| Formula | Symmetry | Case | Method | N(E) within ~0.4 eV of EF [states/eV per atom] |
|---|---|---|---|---|
| Sn₂ScLa₉ | P4/mmm, No. 123 | substitutional indium impurity at the tin site, 1 in 4 | AM05 | 1.361 |